{"compound": "zinc acetylide", "space_group": "No. 187", "method": "r2SCAN+rVV10", "calculated E_gap [eV]": 0.00}
{"compound": "1T-SiTe2", "space_group": "P-3m1", "method": "HSE06", "calculated E_gap [eV]": 0.00}
{"compound": "KPtAuO4", "space_group": "No. 62", "method": "r²SCAN", "calculated E_gap [eV]": 0.00}
{"compound": "mercury(II) hydroxide fluoride", "space_group": "No. 160", "method": "r2SCAN+rVV10", "calculated E_gap [eV]": 0.83}
{"compound": "CeP5", "space_group": "P21/m", "method": "r²SCAN", "calculated E_gap [eV]": 0.07}
{"compound": "yttrium dititanate", "space_group": "No. 4", "method": "PBE0", "calculated E_gap [eV]": 5.59}
{"compound": "bismuth niobate", "space_group": "No. 5", "experiment": "BiNbO4 (phase not stated): band gap 2.6 eV", "method": "HSE06", "calculated E_gap [eV]": 3.67}
{"compound": "potassium carbodiimide", "space_group": "No. 12", "method": "r²SCAN", "calculated E_gap [eV]": 3.86}